- ordered Ge0.5Si0.5O2 [Cmmm], (001) plane strained biaxially by -1.5%: GGA-PBEsol (remark: without LO-TO splitting) highest phonon wavenumber at q = 0 (without LO–TO splitting) 903 cm^-1